- decomposition of adsorbed Rh(CH₂CHCH₂)(CO)₂ to adsorbed Rh(CH₂CHCH₂)(CO) and adsorbed CO on the Rh(211) surface: harmonic transition-state theory on RPBE//rev-vdW-DF2 log10 of the forward rate constant in s⁻¹ (200 °C) 12.7, log10 of the forward rate constant in s⁻¹ (300 °C) 12.8, log10 of the forward rate constant in s⁻¹ (400 °C) 12.9, log10 of the backward rate constant in s⁻¹ (300 °C, per site at unit coverages) 8.2, log10 of the reaction probability per collision from the gas (300 °C) 0.0
- the reaction Al(CH3)Cl2* → AlCl2* + CH3* on Mo(111): harmonic transition-state theory on rev-vdW-DF2 (remark: this method missed its lab check on barriers) log10 of the forward rate constant in s⁻¹ (200 °C) 6.9, log10 of the forward rate constant in s⁻¹ (300 °C) 7.8, log10 of the forward rate constant in s⁻¹ (400 °C) 8.5, log10 of the backward rate constant in s⁻¹ (300 °C, per site at unit coverages) 8.4, log10 of the reaction probability per collision from the gas (300 °C) 0.0
- the reaction Ru(PhEt)(chd)* → Ru(PhEt)* + chd* on Ru(0001) precovered with 10.1 H per nm², 1.59 nm² cell, PhEt: ethylbenzene, chd: 1,3-cyclohexadiene: harmonic transition-state theory on r²SCAN+rVV10//rev-vdW-DF2 (remark: the same calculation in rev-vdW-DF2 missed its lab check on clean surfaces' barriers; the search may have missed a lower arrangement of the layer; only an estimate, as no saddle converged; may be too fast, as any rise to the separated fragments isn't counted) log10 of the forward rate constant in s⁻¹ (200 °C) -26.3, log10 of the forward rate constant in s⁻¹ (300 °C) -19.0, log10 of the forward rate constant in s⁻¹ (400 °C) -13.9, log10 of the reaction probability per collision from the gas (300 °C, if the layer doesn't block it) -19.4
- surface reaction SiH₃SiHSiH₃_ads → SiH₃SiH_ads + SiH₃_ads at the Co/Si-terminated (110) surface of CoSi₂: harmonic transition-state theory on r²SCAN+rVV10//rev-vdW-DF2 (remark: the same calculation in rev-vdW-DF2 missed its lab check on barriers; an adsorbate has partly split; the barrier may be far too high, as the path may not begin at the reactant's lowest pose; no saddle, as the path falls straight to the products) log10 of the forward rate constant in s⁻¹ (200 °C) 3.7, log10 of the forward rate constant in s⁻¹ (300 °C) 5.4, log10 of the forward rate constant in s⁻¹ (400 °C) 6.6
- Ta(NH)Br₃* → TaNBr₃* + H* on the N-terminated ε-TaN(10-11) surface: harmonic transition-state theory on RPBE//rev-vdW-DF2 log10 of the forward rate constant in s⁻¹ (200 °C) 8.0, log10 of the forward rate constant in s⁻¹ (300 °C) 9.0, log10 of the forward rate constant in s⁻¹ (400 °C) 9.6, log10 of the backward rate constant in s⁻¹ (300 °C, per site at unit coverages) -3.5
- HCN dissociation to CH + N on Ir(111) with 5.8 preadsorbed CH per nm², slab area 1.03 × 10⁻¹⁴ cm² per cell: harmonic transition-state theory on optB88-vdW//rev-vdW-DF2 (remark: the same calculation in rev-vdW-DF2 missed its lab check on clean surfaces' barriers) log10 of the forward rate constant in s⁻¹ (200 °C) -2.5, log10 of the forward rate constant in s⁻¹ (300 °C) 0.1, log10 of the forward rate constant in s⁻¹ (400 °C) 2.0, log10 of the backward rate constant in s⁻¹ (300 °C, per site at unit coverages) -2.4, log10 of the reaction probability per collision from the gas (300 °C, if the layer doesn't block it) -9.0
- bond cleavage in SiH₂I₂* yielding SiH₂I* and I* on the Ni/Si-terminated (111) facet of NiSi decorated with Si adatoms at 2.6 nm⁻², slab area 1.16 × 10⁻¹⁴ cm² per cell: harmonic transition-state theory on r²SCAN+rVV10//rev-vdW-DF2 (remark: the same calculation in rev-vdW-DF2 missed its lab check on clean surfaces' barriers) log10 of the forward rate constant in s⁻¹ (200 °C) 7.2, log10 of the forward rate constant in s⁻¹ (300 °C) 8.1, log10 of the forward rate constant in s⁻¹ (400 °C) 8.7, log10 of the backward rate constant in s⁻¹ (300 °C, per site at unit coverages) -1.0, log10 of the reaction probability per collision from the gas (300 °C) -3.7
- reaction NbH3Cp2* → NbH2Cp2* + H* on Si-terminated NbSi2(10-12): harmonic transition-state theory on optB88-vdW//rev-vdW-DF2 (remark: the same calculation in rev-vdW-DF2 missed its lab check on barriers; the surface itself rearranges) log10 of the forward rate constant in s⁻¹ (200 °C) 8.8, log10 of the forward rate constant in s⁻¹ (300 °C) 9.4, log10 of the forward rate constant in s⁻¹ (400 °C) 9.9, log10 of the backward rate constant in s⁻¹ (300 °C, per site at unit coverages) 0.8, log10 of the reaction probability per collision from the gas (300 °C) 0.0